First-principles data

Q: What does DFT (PBE) give for MgZnHg6SeSTe6 [R3m] (remark: doubtful: it includes the strain energy of another functional's geometry)?
A: The energy of mixing from Zn2Hg6SeSTe6 and Mg2Hg6SeSTe6 in the R3m structure is 5.104 meV/atom.